YRh$_{5}$Sb$_{2}$ (space group Immm) / r2SCAN / heat of formation: -0.50 eV atom⁻¹
LuScO3 (space group P63/mmc) / r2SCAN / V/N: 13.1 Å^3/atom